Computed values

crystal, space group, functional, result
Sr4Sb2S, Cmce, r2SCAN+rVV10, m_e*[001] 0.23 mₑ; electron mass parallel to the b-axis 0.53 mₑ; electron effective mass m_e* along the a direction 0.97 mₑ
tetragonal Ni6MnAs, "P4/mmm, #123", r²SCAN, optical reflectivity R at 450 nm 57 %; optical reflectivity R at 550 nm 66 %; optical reflectivity R at 633 nm 63 %; optical reflectivity R at 650 nm 63 %